Computed values

r2SCAN+U gives VNbO4 [#15] a d ln M/d ln V of 0.24 and a B of 162 GPa.